Simulation summary

1. In3AlAs4 (R3m), neutral As-on-In antisite (site 3 of 3), 32-atom cell, from the pure elements: LAK (remark: doubtful: it includes the strain energy of another functional's geometry) defect formation energy 2.17 eV